DFT results

r²SCAN predicts that tetragonal SrRh₄Sn₆ (I4̄2m) has a ratio of absorption cross-section to particle volume for a small sphere suspended in water at wavelengths of 400 to 700 nm of 11 μm²/μm³ and a ratio of absorption cross-section to particle volume for a small sphere suspended in water at wavelengths of 700 to 1350 nm of 4.0 μm²/μm³.
r²SCAN gives orthorhombic Zr₆RuCu₅ (Cmmm) a magnetic moment per atom of 0.19 μB per atom.
r²SCAN predicts that CaSi2 (I41/amd) has an average net Bader charge per Ca atom of 1.36 e and an average net Bader charge per Si atom of -0.68 e.
r²SCAN gives tetragonal LaMg₅Ag₄ (P4/mmm) a 5d-projected electron count per La site in the occupied bands of 2.8, a centre of gravity of the occupied La 5d states with respect to the Fermi energy of -1.17 eV, a 4f-projected electron count per La site in the occupied bands of 0.1, a centre of gravity of the occupied La 4f states with respect to the Fermi energy of -0.65 eV, a 4d-projected electron count per Ag site in the occupied bands of 9.9 and a centre of gravity of the occupied Ag 4d states with respect to the Fermi energy of -5.33 eV.
r2SCAN+rVV10 predicts that orthorhombic CuAsSe₂ (Pnma) has a conduction-band effective mass along b of 0.14 mₑ, an electron mass parallel to the c-axis of 1.2 mₑ and a m_e* along a of 3.7 mₑ.
r²SCAN gives α-Sn₂P₂O₇ a ratio of bulk modulus to shear modulus of 1.07, a longitudinal acoustic velocity of 3.80 km s⁻¹, a shear-wave speed c_s of 2.45 km s⁻¹, a Debye sound velocity v_D of 2.69 km s⁻¹, a θ_Debye of 322 K and a glass limit of κ_lat of 0.78 W m-1 K-1.
r²SCAN gives ErIrGe2 (Immm) an average net Bader charge per Er atom of 1.68 e, an average net Bader charge per Ir atom of -1.41 e and an average net Bader charge per Ge atom of -0.14 e.
r2SCAN+rVV10 shifted to the HSE06 gap gives BiMnSe2Br (Pnma) a refractive index in the long-wavelength limit of 3.01, a clamped-ion dielectric permittivity ε(∞) of 9.08, a real part of the complex refractive index at 589 nm of 3.46, a double refraction at long wavelengths of 0.237, a refractive-index anisotropy at 589 nm of 0.395 and a direct absorption onset at α = 1 μm⁻¹ of 2.50 eV.